Calculated properties

formula & symmetry & case & method & strain energy per atom [meV per atom] & direction-averaged in-plane stress σ$_{ip}$ (positive for tension) [GPa] \\
\hline
ordered GaTe$_{0.25}$Se$_{0.25}$S$_{0.5}$ & Cm & (100)-plane biaxial strain: +2% & DFT (LDA) & 6.279 & 2.110 \\